monoclinic hafnia (P21/c), S-Si pair (SO–SiHf); HSE (remark: S_O–Si_Hf(+4) has rearranged away from the named sites; a level of S_O–Si_Hf may be missing); metastable transition level above valence band (+4/+3) 3.37 eV; metastable transition level below conduction band (+4/+3) 2.31 eV